crystal	system	method	remark	result
*CH2NH2 → *CH2NH + *H over Ni(111)	-	optB88-vdW//rev-vdW-DF2	the same calculation in rev-vdW-DF2 missed its lab check	activation energy (E_a) relative to the adsorbed reactant state 1.26 eV
reaction Ru(C2H5)Cp(CO)2* → Ru(CH3CH)Cp(CO)2* + H* on Ru(0001) precovered with 1.3 (Cp) per nm²	slab area 1.59 × 10⁻¹⁴ cm² per cell	optB88-vdW//rev-vdW-DF2	the same calculation in rev-vdW-DF2 missed its lab check on clean surfaces' barriers	activation energy (E_a) relative to the adsorbed reactant state 0.41 eV; transition-state energy referenced to the vapour-phase reactant -2.29 eV; ΔE_TS relative to the clean surface (gas-phase reference for both) 0.00 eV
H-elimination step BHN(C(CH3)(NCH3))(CH3)(ad) → BN(C(CH3)(NCH3))(CH3)(ad) + H(ad) on Cu(111)	-	RPBE//rev-vdW-DF2	-	activation energy (E_a) relative to the adsorbed reactant state 0.28 eV
the reaction SiF2* → SiF* + F* on Si-terminated tetragonal WSi2(112)	-	r²SCAN+rVV10//rev-vdW-DF2	the same calculation in rev-vdW-DF2 missed its lab check; the surface itself rearranges	activation energy (E_a) relative to the adsorbed reactant state 0.73 eV; transition-state energy referenced to the vapour-phase reactant -1.61 eV
*N2O → *NO + *N over Rh(111)	-	rev-vdW-DF2	this method missed its lab check	activation energy (E_a) relative to the adsorbed reactant state 0.20 eV; transition-state energy referenced to the vapour-phase reactant -0.40 eV
CH3CCH* ⟶ CH2CCH* + H* at the Si-terminated (011) facet of IrSi (lattice constants b < a < c)	-	rev-vdW-DF2	this method missed its lab check	activation energy (E_a) relative to the adsorbed reactant state 0.98 eV; transition-state energy referenced to the vapour-phase reactant -1.17 eV
CH3N* → CH3* + N* on the Si-terminated NbSi2(10-12) surface	-	rev-vdW-DF2	this method missed its lab check; the surface itself rearranges	activation energy (E_a) relative to the adsorbed reactant state 1.83 eV
TiSi2(131) surface step N(CH3)2(ad) → CH3NCH2(ad) + H(ad) (Strukturbericht C54, Si/Ti-terminated, cell edges a < b < c)	-	rev-vdW-DF2	this method missed its lab check	activation energy (E_a) relative to the adsorbed reactant state 1.08 eV
*AlClF → *AlCl + *F on the Al/Rh-terminated RhAl(110) facet	-	optB88-vdW//rev-vdW-DF2	the same calculation in rev-vdW-DF2 missed its lab check	activation energy (E_a) relative to the adsorbed reactant state 0.82 eV
reaction Zn(hfac)* → Zn* + hfac* on Ir(111)	hfac: hexafluoroacetylacetonate	rev-vdW-DF2	this method missed its lab check	activation energy (E_a) relative to the adsorbed reactant state 0.47 eV
the reaction Hf(NH2)(HI)I2* → Hf(NH2)I2* + HI* on Hf/N-terminated HfN(100)	-	RPBE//rev-vdW-DF2	the program warned about an electronic state; freeing the products takes more than this barrier; a reactant or product has no intact minimum	activation energy (E_a) relative to the adsorbed reactant state 0.23 eV
Hacac* → acac* + H* on the Pt(111) surface	Hacac: acetylacetone (enol), acac: acetylacetonate	optB88-vdW//rev-vdW-DF2	the same calculation in rev-vdW-DF2 missed its lab check	activation energy (E_a) relative to the adsorbed reactant state 0.60 eV; transition-state energy referenced to the vapour-phase reactant -0.62 eV